{"compound": "Y6P5Se(131)", "space_group": "C2/m", "system": "terminated by Y6P5Se over Y6P5Se", "method": "DFT (r2SCAN)", "E_surf [J/m²]": 0.79}
{"compound": "RuxFe1−xAl6 (x = 0.25)", "space_group": "Cmcm", "system": "random alloy", "method": "DFT (r2SCAN)", "mean separation between nearest-neighbor ruthenium and aluminum atoms [Å]": 2.57, "mean separation between nearest-neighbor iron and aluminum atoms [Å]": 2.52}
{"compound": "aktashite (Cu6Hg3As4S12)", "system": "N_S, Wyckoff site 9b, x = 0.11, y = 0.34, z = 0.72", "method": "r2SCAN with HSE06 band edges", "(0/1−) thermodynamic transition level above the valence band edge [eV]": 0.04, "(0/1−) thermodynamic transition level below the conduction band edge [eV]": 1.21}
{"compound": "Al3BC3", "space_group": "P6_3cm", "system": "C_Al, 4b position, (x, y, z) = (1/3, 2/3, 0.03), growth chemical potentials giving the defect its lowest E_form", "method": "r2SCAN with HSE06 band edges", "ΔEf(q = +1) with the Fermi energy at the VBM [eV]": 3.35, "ΔEf(q = 0) with the Fermi energy at the VBM [eV]": 5.05, "ΔEf(q = -1) with the Fermi energy at the VBM [eV]": 7.92}